Simulation summary

| Formula | Case | Theory | Remark | Result |
|---|---|---|---|---|
| a-SiO$_2$ with 4.1 OH/nm² | etch step (*O)2SiF(OH) + HF(g) + HF(g) → (*O)SiF2(OH) + *OH + HF(g) (HF breaking the Si-O back bond, with a second HF as the proton's relay), Si site, starting bonds (Å): F 1.59, O 1.59, O 1.61, O 1.63, cell 1.45 nm² | ωB97M-V//r2SCAN+rVV10 with a CCSD(T) cluster correction | not checked against measurements; a better way to the gas may need less; one patch of a glass that a learned potential made; one site of one small amorphous model; the reference surface relaxed to a lower form; the surface is metastable, as it has a lower form | desorption energy (E$_{des}$) of the gas-phase product 0.64 eV |
| Si(111) with one H on each top Si atom | etch step (*Si)SiF3 + HCl(g) → *SiH + SiClF3(g) (HCl breaking the last Si-Si back bond; once the site has reacted with 2 HF), 1.15 nm^2 surface supercell | ωB97M-V//r2SCAN+rVV10 | not checked against measurements; a better way to the gas may need less; other bonds change too; the product probably lies well above its usual form | desorption energy (E$_{des}$) of the gas-phase product 0.28 eV |
| Si(001)-(2×1):Cl | reaction SiH4(g) + Cl* → H* + SiH3Cl(g) (exchange with a surface group; the two bonds swap partners) at a surface Ge atom next to Si, periodic surface cell, 2.36 nm² | RPBE//r2SCAN+rVV10 | not checked against measurements; includes a rearrangement after desorption; other bonds change too | E$_{des}$ of the gaseous product -1.06 eV |